crystal	symmetry	method	volume per atom [Å³ per atom]
TiSi2O6	C2	PET-OMat-S (machine-learned potential)	15.4
ordered Zr0.5Hf0.5O2	P-4m2	PET-OMAD-S (machine-learned potential)	11.0